Simulation summary

* tetragonal Ti3NbPt12 (P4/mmm): r²SCAN lattice constant a 3.934 angstrom, cell parameter along the c axis 15.75 angstrom
* (11-20)-oriented trigonal CdHg2ZnS4 surface (P3m1), thickness t = 10.1 Å: HSEsol E_vac − E_VBM 6.32 eV
* monoclinic vanadium pentoxide (V2O5) (C2/m): r²SCAN (remark: doubtful: it includes the strain energy of another functional's geometry) heat of formation -2.47 eV atom⁻¹ [experiment: V2O5 (orthorhombic, Pmmn): formation enthalpy = -1551 kJ/mol (298 K)]
* Nb5Te4 (I4/m), Cd substituting for Nb (12-fold site), 1 in 15: GGA-PBEsol substitutional energy 1.89 eV
* monoclinic In5P2Sb3 (Cm), neutral P vacancy (site 1 of 2), 40-atom cell, chemical potentials of the pure elements: PET-OMat-S (machine-learned potential) formation enthalpy 1.65 eV
* rhombohedral Y3AlO6 (R-3), neutral Y self-interstitial, 40-atom cell, chemical potentials of the pure elements: r²SCAN formation enthalpy 5.46 eV
* Lu2O2Se (P63/mmc), (11-20) surface, 3.7 Å film: r²SCAN EA 3.07 eV
* triclinic Na4MoN2S2 (P-1): HSE volume 20.5 Å^3/atom
* (11-20)-oriented rhombohedral In2Ga2STe3 surface (R3m), thickness t = 10.4 Å: HISS (remark: doubtful: it includes the strain energy of another functional's geometry) γ_surf 0.07 J/m2
* hexagonal Al2C (P63/mmc): LDA N(E) within ~0.4 eV of E_F 0.055 states/eV per atom
* monoclinic InRhBr6 (C2): TASK conduction-band effective mass 2.71 m0
* rhombohedral Ga7Te10 (R32), Cl atom occupying a Te lattice site (site 1 of 5), on 1 of 20 sublattice sites: r²SCAN substitutional energy -0.05 eV